DFT results

1. NaNbTe2 (P6_3/mmc): r²SCAN+rVV10 lowest E_f (antisite pair) 4.04 eV
2. Heusler Co2VSi: r2SCAN lowest E_f (antisite pair) 0.84 eV
3. AgCdInS3 (Cc): r2SCAN lowest E_f (antisite pair) 0.18 eV
4. Ag2CdSnS4 (Pmn2_1): r2SCAN lowest E_f (antisite pair) 0.21 eV